Calculated properties

GGA-PBEsol gives CdHg3S3Te [R3m] (remark: without LO-TO splitting) a highest Γ-point phonon frequency of 256 1/cm.
PET-OMat-S (machine-learned potential) gives Cd4In2AsPN8 [Pm] (remark: without LO-TO splitting) a highest Γ-point phonon frequency of 843 1/cm.
r2SCAN meta-GGA predicts that SrCa2PbTe4 [P2/m] (remark: without LO-TO splitting) has a highest Γ-point phonon frequency of 189 1/cm.
SevenNet-l3i5 (machine-learned potential) predicts that Cu2InAlO4 [P2/m] (remark: without LO-TO splitting) has a highest Γ-point phonon frequency of 700 1/cm.
HSE06 hybrid DFT predicts that Zr3MnAl3Si2 [P-62m] (remark: without LO-TO splitting) has a highest Γ-point phonon frequency of 386 1/cm.
PET-OMat-S (machine-learned potential) gives CoPd3GeSi3 [Pm] (remark: without LO-TO splitting) a highest Γ-point phonon frequency of 387 1/cm.
DFT-LDA predicts that GeZrO3 [R3m] (remark: without LO-TO splitting) has a highest Γ-point phonon frequency of 655 1/cm.
PET-OMat-S (machine-learned potential) gives Au5AgSb [P4/mmm] (remark: without LO-TO splitting) a highest Γ-point phonon frequency of 133 1/cm.
MACE-MPA-0+D3(BJ) (machine-learned potential) predicts that BiSbOS2 [P4/nmm] (remark: without LO-TO splitting) has a highest Γ-point phonon frequency of 511 1/cm.
DFT-LDA gives GaAlTe2 [P-6m2] (remark: without LO-TO splitting) a highest Γ-point phonon frequency of 436 1/cm.
GGA-PBEsol predicts that Ta4MoIr3 [I4/mmm] (remark: without LO-TO splitting) has a highest Γ-point phonon frequency of 226 1/cm.
GGA-PBEsol predicts that LuAg2 [P6/mmm] (remark: without LO-TO splitting) has a highest Γ-point phonon frequency of 178 1/cm.
PET-OMat-S (machine-learned potential) gives Fe2Pd7 [P-62m] (remark: without LO-TO splitting) a highest Γ-point phonon frequency of 223 1/cm.
MACE-MPA-0 (machine-learned potential) gives MgHg2Te3 [P-3m1] (remark: without LO-TO splitting) a highest Γ-point phonon frequency of 157 1/cm.
GGA-PBEsol predicts that Ag7Pb [Fm-3m] (remark: without LO-TO splitting) has a highest Γ-point phonon frequency of 163 1/cm.
MACE-MPA-0 (machine-learned potential) gives ZrV2Te4 [Cm] (remark: without LO-TO splitting) a highest Γ-point phonon frequency of 202 1/cm.
PET-OMat-S (machine-learned potential) predicts that GeSiC3 [Imm2] (remark: without LO-TO splitting) has a highest Γ-point phonon frequency of 1028 1/cm.
PET-OMat-S (machine-learned potential) gives TiMoFe2As4 [Pm] (remark: without LO-TO splitting) a highest Γ-point phonon frequency of 310 1/cm.
MACE-MPA-0 (machine-learned potential) gives Ca3Sc3Si2TaO14 [P321] (remark: without LO-TO splitting) a highest Γ-point phonon frequency of 913 1/cm.
MACE-MPA-0 (machine-learned potential) gives WIr2Co [I4/mmm] (remark: without LO-TO splitting) a highest Γ-point phonon frequency of 189 1/cm.
BEEF-vdW predicts that Sc3Ag2In [P4/mmm] (remark: without LO-TO splitting) has a highest Γ-point phonon frequency of 196 1/cm.
r²SCAN+D3(BJ) predicts that C4H4GaI3N2 [P-1] (remark: without LO-TO splitting) has a highest Γ-point phonon frequency of 3196 1/cm.
PET-OMat-S (machine-learned potential) predicts that CoNi3Ge2 [P4mm] (remark: without LO-TO splitting) has a highest Γ-point phonon frequency of 311 1/cm.
MACE-MPA-0 (machine-learned potential) predicts that SrGa2PtO6 [R-3] (remark: without LO-TO splitting) has a highest Γ-point phonon frequency of 558 1/cm.
r²SCAN+D3(BJ) gives C10H4Cl4N2O2 [C2/c] (remark: without LO-TO splitting) a highest Γ-point phonon frequency of 3179 1/cm.
Stillinger-Weber (force field) gives Hg6S2Se3Te [Pm] (remark: without LO-TO splitting) a highest Γ-point phonon frequency of 333 1/cm.
MACE-MPA-0 (machine-learned potential) gives Ta2Ni12Si7 [P-3] (remark: without LO-TO splitting) a highest Γ-point phonon frequency of 389 1/cm.
GGA-PBEsol gives MgZnSSe [R3m] (biaxial ε∥ = +1%, (10-10) plane) (remark: without LO-TO splitting) a highest Γ-point phonon frequency of 342 1/cm.
PET-OMAD-S (machine-learned potential) gives Mg2HgC3N6 [C2/m] (remark: without LO-TO splitting) a highest Γ-point phonon frequency of 2058 1/cm.
SevenNet-l3i5 (machine-learned potential) predicts that CuNiCo2O4 [P2/m] (remark: without LO-TO splitting) has a highest Γ-point phonon frequency of 627 1/cm.
r2SCAN meta-GGA predicts that Sn3SiO8 [I-42m] (remark: without LO-TO splitting) has a highest Γ-point phonon frequency of 852 1/cm.
r²SCAN+D3(BJ) gives NbPt3S3Se5 [P3m1] (remark: without LO-TO splitting) a highest Γ-point phonon frequency of 331 1/cm.